Simulation summary

L12 Ni3Fe, platinum on the iron site (PtFe), 1-in-8 replacement | r2SCAN | lattice constant a: 3.529 Å | mean distance from the doped site to its 12 nearest neighbours: 2.542 Å | change in volume per atom: 1.311 %